{"compound": "LuGaSn", "space_group": "Imma, #74", "system": "under an applied pressure of 4.5 GPa", "method": "PBE+D3(BJ)", "density of states within about 0.2 eV of the Fermi level [states/eV per atom]": 0.423}
{"compound": "HfTiSi4", "space_group": "Amm2, #38", "system": "+1.5% [100] uniaxial strain", "method": "GGA-PBE", "density of states within about 0.2 eV of the Fermi level [states/eV per atom]": 0.241, "energy relative to the unstrained cell [meV/atom]": 2.508, "uniaxial stress, positive in tension [GPa]": 3.540}